Formula & Symmetry & Functional & Result \\
\hline
KPt₂Zn₄ & P4/mmm & DFT (r2SCAN) & density 7.72 g/cm³; energy above competing phases 223 meV/atom; cohesive energy 2.81 eV/atom; states at Fermi level 0.28 per eV per atom \\
Ca₄MgSe₅ & I4/m & HSE06 with spin-orbit coupling & excess of the least direct gap over the band gap by HSE06 with spin-orbit coupling 0.53 eV; narrowing of HSE06's band gap by spin-orbit coupling 0.14 eV \\
ZnGa₂GeP₄ & I4̄2m & DFT (r2SCAN) & formation energy -0.41 eV per atom \\
RbZr₂Ti₄Si₁₀AsTe & Imm2 & DFT (r2SCAN) & volume 17.4 Å³ per atom \\
Mn₁₂In₄B₃ & Im3̄m & DFT (r2SCAN) & density 6.82 g/cm³; energy above competing phases 64 meV/atom; cohesive energy 3.63 eV/atom; states at Fermi level 0.49 per eV per atom \\
BiTa₇V₇ReO₄₀ & Cm & r2SCANh & volume 16.2 Å³ per atom \\
LuSeCl & Pmmn & a fit to the RPA's screening (on r2SCAN's bands) & inverse range of the screening 1.24 Å⁻¹ \\
K₄Ga₂O₃(O₂)₂ & C2 & DFT (r2SCAN) & density 3.16 g/cm³; energy above competing phases 119 meV/atom; cohesive energy 3.77 eV/atom \\